Calculated properties

With LDA, we obtain for ZrMo2C (P63/mmc) a density of states within about 0.2 eV of the Fermi level of 0.871 states/eV per atom. With r²SCAN, we obtain for Y2Sc6C (#225) a density of states within about 0.2 eV of the Fermi level of 1.696 states/eV per atom.